Computed values

| Formula | Symmetry | Case | Theory | Remark | Result |
|---|---|---|---|---|---|
| amorphous SiO₂ surface at a coverage of 4.1 Si-CH₃ groups per nm² | - | surface C atom (bonded to 2 H, and to N of the adsorbate; 0.9 Å above the adsorbate-free surface's top heavy atom) beside reacted atomic N (turned into CH3N (with CH3 from the slab, on Si)), θ = 0.69 nm⁻² | r2SCAN+rVV10 | one small patch, and a learned potential made the glass; other products may be lower | bond length C-H 1.08 Å; bond length C-N (to the adsorbate) 1.39 Å |
| single silicon atom on the (100) face of tungsten | - | - | r2SCAN+rVV10 | this method missed its lab check on barriers; the slab's magnetism may be an artefact | hopping diffusion barrier in the easiest direction 2.130 eV; hopping diffusion barrier in the second easiest direction 2.231 eV; barrier for exchange with a surface atom 2.442 eV |
| a-Ga-Zn-O (cation ratio Ga:Zn = 1:5) | - | Zn atom (bonded to 4 O; 3.32 Å from the defect) at interstitial H (charge -1; as H on metal; nearest metals Zn at 1.7 Å, Zn at 1.7 Å, Ga at 2.9 Å, Zn at 3.2 Å and Zn at 3.2 Å) | LAK on r2SCAN geometries | such values missed their lab check; a learned potential made the glass; usually not the lowest form at this charge | quadrupole coupling C_Q of ⁶⁷Zn 19.3 MHz |
| the gas-phase dissociative ionization e⁻ + TiCl4(AsH3) → TiCl3(AsH3) + Cl⁺ + 2 e⁻ | - | - | CCSD(T)//ωB97X-D3(BJ) | not checked against measurements; some of this molecule's thresholds have a large triples correction | thermochemical threshold energy at 0 K 16.34 eV |
| bare amorphous InGaZnO4 | - | reaction SiH(NMe2)3 → SiH(NMe2)2* + NMe2* (dissociative adsorption), 1.16 nm² cell | transition-state theory on rev-vdW-DF2//r2SCAN+rVV10 | r2SCAN+rVV10 missed its lab check on barriers; a higher saddle may lie on the way; one patch of a glass that a learned potential made | log10 of the rate constant of crossing the barrier in s⁻¹ (from the adsorbed state, 100 °C) -2.8; log10 of the rate constant of crossing the barrier in s⁻¹ (from the adsorbed state, 200 °C) 0.4; log10 of the rate constant of crossing the barrier in s⁻¹ (from the adsorbed state, 300 °C) 2.6; log10 of the rate constant of crossing the barrier in s⁻¹ (from the adsorbed state, 400 °C) 4.1 |
| a-In-Zn-O (cation ratio In:Zn = 1:2) | - | O atom (bonded to 1 In and 3 Zn; 2.63 Å from the defect) at an O vacancy with one H 2.9 Å away (charge -1; as H on metal; the missing O was bonded to 4 Zn; the metals nearest to the vacant site are Zn at 1.5 Å, Zn at 1.6 Å, Zn at 1.8 Å, Zn at 2.3 Å and Zn at 3.2 Å) | r2SCAN meta-GGA | such values missed their lab check; a learned potential made the glass; it may ionize in a larger cell; metals trap two of the electrons, and in HSE06 such forms are almost never as stable as charge +1 | quadrupole coupling C_Q of ¹⁷O -4.16 MHz; field-gradient asymmetry η 0.60 |
| amorphous In-Ga-Zn oxide (In:Ga:Zn = 1:4:1) | - | O atom (bonded to 1 In and 2 Ga; 3.73 Å from the defect) at interstitial H (charge +1; as a hydroxyl; nearest metals Ga at 2.4 Å, Ga at 2.6 Å, In at 2.6 Å, Zn at 2.8 Å and In at 3.3 Å) | r2SCAN meta-GGA | such values missed their lab check; a learned potential made the glass; includes a lasting rearrangement of the glass | quadrupole coupling C_Q of ¹⁷O 5.83 MHz; field-gradient asymmetry η 0.30 |
| bixbyite yttrium sesquioxide | - | Cu_Y center, charge 0, spin 1, on the Y site with 6 O at a mean 2.28 Å, about S6 symmetry, nucleus: Y with 6 O at 2.24 to 2.33 Å, 3.97 Å from the atom with the most spin, mean of 6 alike | DD-PBE0 on HSE06 geometries | - | net spin on the atom (in its Voronoi cell) 0.002 electrons |
| surface reaction Si₃H₈* → SiH₃SiHSiH₃* + H* over NiSi(111) (Ni/Si termination) at an iPr-amd coverage of 1.3 per nm² | - | 1.54 nm² cell, iPr-amd: N,N'-diisopropylacetamidinate | optB88-vdW//rev-vdW-DF2 | the same calculation in rev-vdW-DF2 missed its lab check on clean surfaces' barriers; a lower path, on which other bonds change too, may exist | energy of the transition state relative to the gas-phase reactant -0.12 eV |
| Zr | P63/mmc | Pd migration by the interstitial mechanism | RPBE on r2SCAN geometries | the same calculation in r2SCAN missed its lab check | energy of the highest saddle above the substitutional guest 1.63 eV |
| HfZrO4 | Pc | Co on Hf's site, polar orthorhombic phase, Hf and Zr in alternate (001) planes, charge -3, spin 1, about C1 symmetry, nucleus: O with 1 Hf at 2.08 Å, 2 Zr at 2.11 to 2.17 Å and 1 Co at 2.35 Å, 2.35 Å from the atom with the most spin | DD-PBE0 on HSE06 geometries | - | isotropic ¹⁷O hyperfine coupling a -11.6 MHz; axial ¹⁷O hyperfine coupling b (A∥ = a + 2b) -2.19 MHz; quadrupole coupling eQVzz/h of ¹⁷O 1.28 MHz; net spin on the atom (in its Voronoi cell) 0.016 electrons |
| clean AlN(10-10) surface | - | ordered monolayer of the thiol C6H6S (R-SH → RS* + H*, R = phenyl, H* on a surface anion), areal density 4.32 nm⁻², 2-molecule supercell | rev-vdW-DF2 | - | mean number of bonds to the surface 1.5 per molecule; mean bond length from the molecule's S to the surface's Al 2.39 Å |
| amorphous In-Ga-Zn oxide (In:Ga:Zn = 1:3:6) | - | O atom (bonded to 1 In, 1 Ga and 1 Zn; 3.52 Å from the defect) at interstitial H (charge +1; as a hydroxyl; nearest metals Zn at 2.5 Å, Zn at 2.5 Å, Zn at 2.6 Å, Ga at 3.1 Å and In at 3.6 Å) | r2SCAN meta-GGA | not checked against measurements; a learned potential made the glass; includes a lasting rearrangement of the glass; without the cell's charged background, about 0.2 eV higher per unit of positive charge; with the core hole its sign may differ | initial-state O 1s binding-energy shift (relative to its element's mean in the defect-free film) 0.20 eV; initial-state O 1s binding-energy shift (relative to the same atom without the defect) 0.16 eV |
| Fd-3m Si with [Ti_Si] = 1.5×10²¹ cm⁻³ (3.12% of lattice sites) | - | periodic neutral impurities, r2SCAN lattice of the undoped host, spin-orbit coupling neglected | HSE06 on r2SCAN geometries | not checked against measurements | shift on doping of the lowest level into which the conduction band edge splits -0.120 eV; spectral weight of the lowest level into which the conduction band edge splits 66 %; shift on doping of the second-lowest level into which the conduction band edge splits 0.414 eV; spectral weight of the second-lowest level into which the conduction band edge splits 7 %; shift on doping of the third-lowest level into which the conduction band edge splits 0.754 eV; spectral weight of the third-lowest level into which the conduction band edge splits 15 % |
| polar orthorhombic HfO₂ (space group Pca2_1) with 6.25% of the cations replaced by Al and 3.12% of the anions replaced by H | - | zero stress, single Hf₃₀Al₂O₆₂H₂ SQS, homogeneous polarization switching via Pbcm, O ions crossing the cation planes | r2SCAN+rVV10 | - | mean travel of the anions relative to the cations 0.738 Å; effective charge of an anion over its travel -2.04 e |
| a free-standing (111) film of 6 cation layers cut from polar orthorhombic (Pca21) ZrO2 | - | polar axis c, 1×2 cell, with 2 × (OH⁻ added on the positive face and H⁺ added on the negative face), doped with 2 Y for Zr and 1 O vacancy per 92 Å² cell, dopants in the outermost cation layer at the polarization's positive face | LDA on r2SCAN+rVV10 geometries | the same calculation in r2SCAN+rVV10 missed its lab check | segregation energy from the film's middle (negative if favorable) -1.418 eV per Y |